MgPo (F-43m) was studied in r2SCAN+rVV10, where its electron DOS mass equals 0.12 mₑ, its valence-band DOS effective mass equals 3.01 mₑ, its smallest splitting between the lowest and next conduction bands near the conduction band minimum equals 3.77 eV, its effective electron mass mn* in the direction of lowest mass equals 0.12 mₑ, its largest principal value of the conduction-band effective mass tensor equals 0.12 mₑ and its magnitude of the exchange splitting of the conduction band edge equals 0.00 eV.
Within DFT (r2SCAN), the (111) surface of Ta4GeB (P4/mcc) is found to have a surface energy of 2.9 J/m^2.
Within DFT (r2SCAN), CsGdMo2O8 (Pccm) is found to have an enthalpy of formation of -2.6 eV per atom.
Within r2SCAN+rVV10, triclinic AuAsI (P1̄, no. 2) is found to have a D_calc of 7.31 g/cm3, a signed distance to the hull of all other phases (positive above) of 32 meV atom⁻¹ and a crystal binding energy relative to isolated atoms of 2.84 eV per atom.